KCuIn2Se4 (I-42m) by DFT-HSE06 → calculated direct gap E$_g$,dir 0.785 eV
Ga$_6$PAs$_2$Sb$_3$ (P1, No. 1) by DFT-HSE06 → calculated direct gap E$_g$,dir 0.359 eV
ordered FrNa$_{0.5}$Li$_{0.5}$Se (P$\bar{4}$m2, No. 115) by DFT-HSE06 → calculated direct gap E$_g$,dir 2.752 eV, median optical transition energy E$_{med}$ 6.454 eV
In2Al6AsPSb6 (Cm) by DFT-HSE06 → calculated direct gap E$_g$,dir 0.798 eV